Calculated properties

According to rev-vdW-DF2, Si_Al in the surface plane of γ-TiAl(110) (Al termination) (indices of the four-atom cell) (remark: this method missed its lab check on pure metals) has a substitution energy of Si for Al relative to bulk Si and bulk Al of -0.40 eV and a solute segregation energy (zero at the corresponding site 5.5 Å deep, negative where this site is more stable) of -0.01 eV.
At the DFT (r2SCAN) level, slip by 1/3[2-1-10] on the (01-11) plane in molybdenum monocarbide [P-6m2] (remark: not checked against measurements) shows a γus (normal and lateral relaxation) of 2362 mJ/m² and a normalised shear displacement at the peak of the γ-line, relaxed laterally and along the normal of 0.4.
According to B3LYP-D4/C-PCM with no outer waters, the [Fe(H2PO2)(H2O)5]²⁺ complex in water (octahedral, sextet, ligand bound by 1 O; ligand, in any protonation state: hypophosphite) has a highest normal-mode frequency (harmonic) of 3800 cm-1.
At the LAK on r²SCAN geometries level, an O atom (bonded to 1 In, 1 Ga and 1 Zn; 2.79 Å from the defect) at an O vacancy (charge +2; the missing O was bonded to 1 In, 1 Ga and 1 Zn; nearest metals In at 2.3 Å, Zn at 2.4 Å, Ga at 2.7 Å, Zn at 2.9 Å and Zn at 3.5 Å) in amorphous InGaZnO4 of low density (4.75 g/cm³) (remark: such values missed their lab check; a learned potential made the glass; includes a lasting rearrangement of the glass) shows a ¹⁷O NMR quadrupolar coupling parameter C_Q of 4.01 MHz.